Computed values

With r2SCAN with spin–orbit coupling, we obtain for tetragonal Mn$_{2}$FeCo$_{2}$IrAl$_{2}$ [P$\bar{4}$m2, no. 115] a manganese orbital moment m$_{orb}$ for S ∥ c of 0.040 μB, an iridium orbital moment m$_{orb}$ for S ∥ c of -0.021 μB and a Mn orbital moment for magnetization along the a axis of 0.042 μB.
With r2SCAN+rVV10, we obtain for orthorhombic YAsS$_{3}$ [Ama2, no. 40] an rms displacement u$_{rms}$ of S along [100] at T = 298 K of 0.122 Å, an RMS atomic displacement (S, b axis, 298 K) of 0.149 Å and a r.m.s. amplitude of thermal vibration of S along the c-axis at T = 298 K of 0.150 Å.
Calculations on orthorhombic NbFeP$_{2}$ [Pnma, no. 62] with DFT (r2SCAN) yield a spin wave stiffness D of 353 meV Å² and a magnetic exchange stiffness (A$_{ex}$) of 4.6 pJ/m.
Calculations on 1L-PtTe$_{2}$ contacted by Bi(01$\bar{1}$2) with r2SCAN+rVV10 yield an interlayer distance of 3.266 Å and a vacuum level shift on adding the 2D layer of 0.426 eV.
Calculations on trigonal KIrAsO$_{6}$ [P312, no. 149] with r2SCAN with spin–orbit coupling yield a magnetic anisotropy energy density of 21.6 MJ/m³ and a magneto-crystalline anisotropy energy E$_{MCA}$ of 18 meV per magnetic atom.
With r2SCAN+rVV10, we obtain for monoclinic Cs$_{8}$I$_{3}$Br$_{4}$ [C2/m, no. 12] an electron DOS effective mass of 0.75 m0, a N$_{c}$ at room temperature of 1.6e+19 per cm³, a separation between the lowest conduction band and the next one of the same spin of 0.44 eV, an effective hole mass of 3.0 m0, a m$_{dh}$* of 4.4 m0 and a N$_{v}$ at room temperature of 2.3e+20 per cm³.
With DFT (r2SCAN), we obtain for hexagonal ordered Ba$_{0.5}$Sr$_{0.5}$Pt$_{4}$B [P6/mmm, no. 191] a main component V$_{zz}$ of the EFG tensor at B of -0.25 ×10²¹ V/m², an absolute value of eQV_zz/h at the boron nucleus of 0.242 MHz and a B NQR frequency ν$_{NQR}$ (highest line) of 0.121 MHz.
With r2SCAN with HSE06 band edges, we obtain for the point defect $\mathrm{Nb_{Ti}}$ in rhombohedral CaSc$_{2}$TiO$_{6}$ [R3, no. 146] (at the defect's most favorable μ limit) (remark: further charges may be stable) a formation energy with the Fermi level at midgap of -1.20 eV.